Calculated properties

Q: What does DFT (PBEsol) give for LiCaAlF6 (P312, No. 149)?
A: The ΔE vs. P-31c order is 0.692 meV/atom.